First-principles data

| Crystal | Space group | Case | Method | Remark | Result |
|---|---|---|---|---|---|
| tetragonal ordered AlAs0.5P0.5 (102) | I-42d, #122 | Al2AsP-terminated, with Al2AsP beneath | r2SCAN | - | outer atoms move out from slab middle (Al) -0.45 Å; outer atoms move out from slab middle (As) 0.24 Å; outer atoms move out from slab middle (P) 0.14 Å |
| cubic TiIr (111) | Pm-3m, #221 | terminated by half a layer of Ti, with Ir beneath | r2SCAN | - | work function 3.69 eV |
| cubic TiV2O4 | Fd-3m, #227 | paired Ti-on-V and V-on-Ti antisites, charge: 0 | r²SCAN+U | - | energy to exchange two nearby atoms 0.81 eV |
| Cu2HgO4 | I41/a | C on O's site | r²SCAN with HSE06 band edges | further charges may be stable | transition level above valence band (+2/+1) 0.71 eV; transition level below conduction band (+2/+1) 0.89 eV |
| monoclinic Rb2(OH)Br | P21/m, #11 | interstitial bromine | HSE06 | - | transition level above valence band (+1/0) 1.88 eV; transition level below conduction band (+1/0) 3.17 eV; transition level above valence band (0/-1) 1.92 eV; transition level below conduction band (0/-1) 3.13 eV |
| monoclinic Sc2(SeO3)2(SeO4) | P21/c, #14 | selenium monovacancy, Wyckoff position 4e at (0.29, 0.1, 0.05), chemical potentials fixed by the host's decomposition products | r²SCAN with HSE06 band edges | - | formation energy with Fermi level at valence band top (charge +2) 1.39 eV; formation energy with Fermi level at valence band top (charge +1) 1.57 eV; formation energy with Fermi level at valence band top (charge 0) 3.71 eV; formation energy with Fermi level at valence band top (charge -1) 6.25 eV; formation energy with Fermi level at valence band top (charge -2) 9.47 eV |
| Ba2ZnO3 | C2/c | Cl on O's site, site 8f at 0.18 0.33 0.87 | r²SCAN with HSE06 band edges | further charges may be stable | transition level above valence band (+1/-1) 3.93 eV; transition level below conduction band (+1/-1) 0.48 eV |
| AgTaO3 | R-3c | interstitial O | r²SCAN with HSE06 band edges | - | transition level above valence band (0/-1) 1.53 eV; transition level below conduction band (0/-1) 1.85 eV; transition level above valence band (-1/-2) 1.62 eV; transition level below conduction band (-1/-2) 1.75 eV |